Computed values

optB88-vdW//r2SCAN+rVV10 predicts that the reaction O-H* + HfCp(NMe2)3 → O-Hf(C5H5)(NMe2)2* + HNMe2 (HfCp(NMe2)3 = (cyclopentadienyl)tris(dimethylamido)hafnium) at a full inhibitor layer of 1-hexyne (bound by BuCCH + OH* → C6H9* + H2O; 5.0 per nm²), less one molecule per cell, on a-HfO₂ (6.7 OH/nm²) (1.19 nm² surface unit cell) (remark: not checked against measurements; from a constrained structure, not a true saddle; one patch of a glass that a learned potential made) has a ΔETS (vs. separated reactants) of 2.58 eV, an activation barrier from the adsorbed state of 3.73 eV and a shift of the transition-state energy by the inhibitor, inhibited less uninhibited surface, each at its best site of 4.32 eV. r2SCAN+rVV10 gives an inhibitor layer of aniline (bound by aniline → C6H6N* + ½ H2) on (2×1)-O/W(110) with 1/2 ML of O at 3-fold sites (1.70 nm² surface unit cell) (remark: this method missed its lab check on layers' densities and losses) a maximum coverage before sites run out or added molecules gain over 0.6 eV less than the first of 3.5 molecules per nm². transition-state theory on HSE06-D3(BJ)//r2SCAN+rVV10 gives MoCl5 adsorbed on hydroxylated hexagonal La₂O₃(0001) (10.0 OH/nm²) (10 Pa gas pressure, 1.20 nm² cell) (remark: not checked against measurements; includes a rearrangement of the surface; the slab has a lower form; the surface has many forms, and lower ones may exist) a log₁₀ of the equilibrium fractional surface coverage of the undissociated molecule at 250 °C, reactions excluded of 0.0. transition-state theory on optB88-vdW//r2SCAN+rVV10 predicts that the reaction Mo(cht)(CO)2* + H2 → Mo(cht)(CO)2(H2) (which leaves the surface) on β-Si3N4(0001) with 6.0 OH and 6.0 NH per nm², carrying the product of Mo(cht)(CO)3 → Mo(cht)(CO)2* + CO (1.50 nm² cell, gas at 10 Pa) (remark: not checked against measurements; the precursor's own reaction is doubtful; the slab has a lower form) has an Arrhenius activation energy of the reaction from the adsorbed state at 250 °C of 0.69 eV, a log k (base 10, k in s⁻¹) for the surface reaction from the adsorbed state at 250 °C of 4.9, a log10(k_rev/s⁻¹) at 250 °C of 8.8, a −kB d ln k_des/d(1/T) of the gaseous product at 250 °C of 0.65 eV, a log10 of the desorption rate constant of the gaseous product in s⁻¹ at 250 °C of 11.6 and a log10 γ (γ = reaction probability per collision) at 250 °C of -7.7.